Calculated properties

Q: What does r2SCAN+rVV10 give for Ag₃Pt₃Te₈ (space group R3̄m)?
A: The absorption of a small sphere in water (400 to 700 nm) is 18 μm²/μm³ and the absorption of a small sphere in water (700 to 1350 nm) is 7.2 μm²/μm³.